[DFT-r2SCAN] Zr₂PdPt [Amm2]: heat of formation = -0.95 eV per atom
[r2SCAN+rVV10] C₁₀H₆Br₄Cl₂CuN₂ [C2/c]: heat of formation = -0.05 eV per atom
[r2SCAN+rVV10] Sr₆P₂NSe [P2₁/c]: heat of formation = -1.25 eV per atom
[r2SCAN+rVV10] Cs₂MgU₂Te₆ [C2/m]: heat of formation = -1.12 eV per atom
[r2SCAN+rVV10] Ra₂PbSe₃ [Immm]: heat of formation = -1.69 eV per atom
[DFT-r2SCAN] tetragonal Cu₃SnS₄: heat of formation = -0.43 eV per atom
[r2SCAN+rVV10] K6Pd3Br4Cl8 [Amm2]: heat of formation = -1.55 eV per atom
[r2SCAN+rVV10] Na₂Ag₂CdBr₆ [C2/m]: heat of formation = -1.08 eV per atom
[DFT-r2SCAN] NbMoPt₆ [Pmm2]: heat of formation = -0.52 eV per atom
[r2SCAN+rVV10] Ca4AuBi2 [R-3m]: heat of formation = -0.89 eV per atom
[DFT-r2SCAN] HfIrCu₄ [F-43m]: heat of formation = -0.30 eV per atom
[r2SCAN+rVV10] RbSb₂Se₄ [P-1]: heat of formation = -0.59 eV per atom
[r2SCAN+rVV10] Ag₃VSe₄ [Pmn2₁]: heat of formation = -0.34 eV per atom
[DFT-r2SCAN] K2BaNpF8 [I-4m2]: heat of formation = -3.79 eV per atom
[r2SCAN+rVV10] Li₂LaNpTe₄ [P2/m]: heat of formation = -1.44 eV per atom
[r2SCAN+rVV10] LaPoBr [Pnma]: heat of formation = -1.91 eV per atom
[r2SCAN+rVV10] C₆H₁₄CuO₈ [P2₁/c]: heat of formation = -0.67 eV per atom
[DFT-r2SCAN] Ti3Zn4 [P63/m]: heat of formation = -0.17 eV per atom
[DFT-r2SCAN] Ce2BiCuS5 [Pnma]: heat of formation = -1.52 eV per atom
[DFT-r2SCAN] MnAl₆Si₂ [P-62m]: heat of formation = 0.03 eV per atom
[DFT-r2SCAN] Co₃CuN [Pm-3m]: heat of formation = 0.05 eV per atom
[DFT-r2SCAN] Ca₃Au₃Al [C2/m]: heat of formation = -0.77 eV per atom
[DFT-r2SCAN] BaMgPtAl [R3m]: heat of formation = -0.64 eV per atom
[r2SCAN+rVV10] NaP₂Po [P2₁/m]: heat of formation = -0.35 eV per atom